{"compound": "Sc2AlSi2", "space_group": "P4/mbm", "method": "HSEsol", "calculated energy band gap [eV]": 0.00}
{"compound": "CdFO2Sb", "space_group": "P2_1/m", "system": "(100) biaxial strain, ε = -0.5%", "method": "HSE06+D3(BJ)", "calculated energy band gap [eV]": 3.13}
{"compound": "TaPtSe3Te", "space_group": "Cm", "system": "-3.6% biaxial strain in the (100) plane, other dimensions held", "method": "rVV10", "calculated energy band gap [eV]": 0.00}
{"compound": "C2Mo3N3Ta2", "space_group": "P3m1", "method": "HSE06", "calculated energy band gap [eV]": 0.00}
{"compound": "Mo3N2", "space_group": "R-3m", "method": "HSE06", "calculated energy band gap [eV]": 0.00}
{"compound": "CsI6InRb2", "space_group": "R3", "method": "HSE06", "calculated energy band gap [eV]": 2.86}
{"compound": "ScAuF6", "space_group": "R-3", "method": "rev-vdW-DF2+U+SOC", "calculated energy band gap [eV]": 0.00}
{"compound": "BaCuIr2", "space_group": "R3m", "system": "-3.6% (0001) biaxial strain, out-of-plane dimension fixed", "method": "HSE12s+SOC", "calculated energy band gap [eV]": 0.00}
{"compound": "BaLaMnO4", "space_group": "I4mm", "method": "PBEsol+DMFT", "calculated energy band gap [eV]": 0.00}
{"compound": "NiScSi", "space_group": "P-62m", "method": "HSE12s", "calculated energy band gap [eV]": 0.00}
{"compound": "O6PbSn2Sr", "space_group": "Imm2", "method": "r2SCAN", "calculated energy band gap [eV]": 2.09}
{"compound": "CsMg2NaSb2", "space_group": "P4mm", "method": "DD-RSH-CAM", "calculated energy band gap [eV]": 1.62}